Calculated properties

Calculations on Heusler CrFe$_{2}$Al(110) surface (film 5.9 angstroms in thickness) with GGA-PBEsol (remark: doubtful) yield a surface energy per unit area of 2.72 J/m2.
Calculations on the (110) surface of Ru2FePb in Fm-3m (11.0 Å film) with GGA-PBE (remark: doubtful: it includes the strain energy of another functional's geometry) yield a surface energy per unit area of 1.31 J/m2.
With PBE+D3, we obtain for ordered InAs$_{0.8}$Sb$_{0.2}$(100) surface in I-4m2 (film 8.8 angstroms in thickness) (remark: doubtful: it includes the strain energy of another functional's geometry) a surface energy per unit area of 0.60 J/m2.
With SevenNet-l3i5 (machine-learned potential), we obtain for rock salt HfC(110) surface in Fm-3m (film 8.2 angstroms in thickness) a surface energy per unit area of 3.19 J/m2. When HfC (phase not stated) is measured, the mean surface energy is 2.13 J/m² (1723 K, multiphase equilibrium).